Computed values

| Formula | Symmetry | Case | Theory | Calculated smallest direct gap [eV] |
|---|---|---|---|---|
| Sr4O3F2(001) slab | No. 12 | 15.3 Å film | HSE06 | 4.509 |